DFT results

PET-MAD-S 1.6 (machine-learned potential) run on ordered Mg0.5Zn0.5Se (R-3m) finished: elastic stiffness coefficient c44 = 29.59 GPa
PBE0@PBE run on CaMgPBr (R3m) finished: calculated band gap Eg = 3.45 eV